orthorhombic CoAu₂CuGe₂ [#71] | DFT-PBEsol | energy of formation 0.02 eV per atom
CdSr2MnO5 [Immm] | DFT-PBEsol (remark: not the ground state) | net moment 0.33 μB per atom
tetragonal BaAgPSe₄ [#82] | mBJ | mean electron mass 3.02 electron masses
tetragonal ZnGeAs₂ [#115] | WC | density of states within about 0.2 eV of the Fermi level 0.065 states/eV per atom
Mo2ZnC [R3m] | PET-OMAD-S (machine-learned potential) (remark: without LO-TO splitting) | top optical phonon 659 cm⁻¹
hexagonal TaRh₃ [#194], in the TaCo₃ lattice | DFT-PBEsol | bulk modulus 705 GPa
cubic Be₃HgS₄ [#215], in the Be₃HgSe₄ lattice | DFT-r2SCAN | hole mass (harmonic mean over directions) 0.493 m_e | shear modulus (Hill average) 32.14 GPa | Young's modulus (Hill average) 76.72 GPa | elastic constant C11 81.85 GPa | elastic constant C12 21.63 GPa
trigonal Hg₅ZnS₂Te₄ [#156], uniaxially strained by +2% along [11̄00] | DFT-r2SCAN | lattice constant a 4.504 Å | lattice constant c 21.70 Å | density 7.264 g/cm³ | mean distance to the nearest neighbour 2.648 Å | shortest distance from Hg to its first shell of neighbours 2.545 Å | longest distance from Hg to its first shell of neighbours 2.832 Å
ZrCu4Al8 [I4/mmm] | r2SCAN-L | density of states within about 0.4 eV of the Fermi level 0.334 states/eV per atom
monoclinic Sc₂Mn₂Ga₂C [#12] | DFT-PBEsol | volume 14.2 Å³ per atom
monoclinic BiNbO₄ [#15] | DFT-r2SCAN | lattice constant a 7.180 Å | lattice constant b 11.27 Å | lattice constant c 5.115 Å | density 7.678 g/cm³ | mean distance to the nearest neighbour 1.975 Å | β of the conventional cell 130.1 ° [measured: BiNbO4 (phase not stated): density = 7.297 g/cm³ (from XRD lattice parameters)]
orthorhombic Cd₂PtO₄ [#65] | DFT-HSE06 (remark: doubtful) | calculated band gap 1.72 eV